Computed values

| Crystal | Space group | System | Functional | Remark | Calculated band gap [eV] |
|---|---|---|---|---|---|
| BaSrO4 | C2/m | at 8 GPa | GW (G0W0@HSE06) | - | 5.10 |
| TiVPb2S8 | P-3m1, #164 | - | HSE06+D3(BJ) | doubtful | 0.28 |